Calculated properties

- bare Si₀.₅Ge₀.₅(100) in the p(2×2) buckled-dimer reconstruction, surface Ge atom (bonded to Si and 2 Ge, and to Ru of the adsorbate; 0.4 Å below the adsorbate-free surface's top heavy atom) beside intact adsorbed RuCp2, 0.82 nm⁻² coverage: r2SCAN+rVV10 (remark: one random arrangement of the alloy; partly dissociated, with a bond stretched by over 18%) Ge-Si bond distance 2.42 Å, smallest bond length d(Ge–Ge) 2.42 Å, largest bonded Ge–Ge distance 2.54 Å, distance from surface Ge to the bonded Ru atom of the adsorbate 2.57 Å